Computed values

Pb₃Ge₆C (R3m), cell parameters taken from Sn₃Ge₆C by r2SCAN meta-GGA → mean density of states in a window of roughly ±0.2 eV centred on E_F 0.289 states/eV per atom
Ti₃STe₅ (P3m1) by v2-sregTM → mean density of states in a window of roughly ±0.2 eV centred on E_F 0.465 states/eV per atom
RbZnAs (P6₃/mmc) by GGA-PBEsol → cell volume per atom 27.8 Å3/atom
CsNa2AsSe4 (I-42m) by SCAN+rVV10 → calculated band gap E_g 1.54 eV
PbSn₂ZnS₄ (P2/m) by N12 → mean density of states in a window of roughly ±0.2 eV centred on E_F 0.057 states/eV per atom
Ru₂Ir₉Co (P4/mmm) by r2SCAN meta-GGA (remark: doubtful) → highest spin magnetic moment among all atomic sites 1.912 μ_B
VTaSiC3 (P3m1), +0.5% uniaxial strain along [1-100] by HSE06 hybrid DFT → mean density of states in a window of roughly ±0.2 eV centred on E_F 0.314 states/eV per atom
CoAu₅Ga₂Bi₂ (P3m1) by DFT-LDA → mean density of states in a window of roughly ±0.2 eV centred on E_F 0.470 states/eV per atom